Computed values

formula & case & theory & remark & result \\
\hline
AlMe2Cl adsorbed on Si(111), with one OH on each top Si atom & molecular adsorption, coverage 0.87 nm⁻² & RPBE-D3//r2SCAN+rVV10 & not checked against measurements; an idealized termination; counts from the monomer, though the vapour can be largely dimers & E$_{ad}$ (negative values indicate attraction to the surface) -1.25 eV \\
PF3 adsorbed on hydroxylated α-Al2O3(0001), with 15.3 bridging OH per nm² & coverage 0.73 per nm², intact & HSE06-D3//r2SCAN+rVV10 & not checked against measurements & E$_{ad}$ (negative values indicate attraction to the surface) -0.49 eV \\
MoOF3 adsorbed on Mo(111) & - & optB88-vdW//rev-vdW-DF2 & the same calculation in rev-vdW-DF2 missed its lab check; some starts fell apart, so it may be short-lived & adsorption energy, with more negative values meaning stronger binding -5.60 eV; formation energy ΔE$_{f}$ with respect to solid molybdenum and gaseous HF, H$_{2}$O and H$_{2}$ -5.91 eV \\
SiH(NMe2)3 adsorbed on hydroxylated anatase TiO2(001), with 4.7 terminal OH per nm² & molecular adsorption, coverage 0.78 nm⁻² & rev-vdW-DF2//r2SCAN+rVV10 & not checked against measurements; the real surface's reconstruction is left out; at best metastable, as a reacted form is lower in r2SCAN+rVV10 & E$_{ad}$ (negative values indicate attraction to the surface) -0.78 eV \\